At the r2SCAN+rVV10 level, boron- and fluorine-doped TiO₂ anatase (1 B in place of titanium and 1 F in place of oxygen in 16 formula units) (lowest in energy of the arrangements tried, cell shape and volume relaxed, space group P1) (remark: not checked against measurements) shows a B effective coordination number of 3, a maximum displacement d_max of B from its ideal site of 1.11 Å, a maximum displacement d_max of O from its ideal site of 0.43 Å and a maximum displacement d_max of F from its ideal site of 0.31 Å.